formula & symmetry & case & method & remark & E$_b$ of one added H atom [eV] & ΔV$_{rel}$(H_i) [Å³] & difference in total cell magnetic moment (with minus without one interstitial H atom) [μ_B] \\
\hline
Ti$_3$CoB$_2$ & Amm2, No. 38 & interstitial H & PBE & - & 0.57 & 2.2 & 0.21 \\
Er$_2$Rh$_3$Ga & R$\bar{3}$m, No. 166 & interstitial H & r2SCAN & 4f moments left out & 0.23 & 3.7 & 0.00 \\
Ti$_2$MnCu & P4/mmm, No. 123 & interstitial H & r2SCAN & - & 0.34 & 2.3 & 0.00 \\